formula, case, method, remark, "log₁₀ of the net reaction rate per surface site (s⁻¹) at 150 °C, side reactions ignored", "log₁₀ of the net reaction rate per surface site (s⁻¹) at 250 °C, side reactions ignored", "log₁₀ of the net reaction rate per surface site (s⁻¹) at 350 °C, side reactions ignored"
amorphous SiO2 with 4.1 OH/nm², "reaction O-H* + Ru(EtCp)2 → O-Ru(EtCp)* + EtCpH (Ru(EtCp)2 = bis(ethylcyclopentadienyl)ruthenium) at a full inhibitor layer of HCOOH (bound by HCOOH + OH* → CHO2* + H2O; 4.1 per nm²), less one molecule per cell,, 1.45 nm² cell, gas at 10 Pa", transition-state theory on ωB97M-V//r2SCAN+rVV10, "not checked against measurements; from a constrained structure, not a true saddle; one patch of a glass that a learned potential made; the slab has a lower form; with estimated vibrations", -30.8, -25.6, -22.0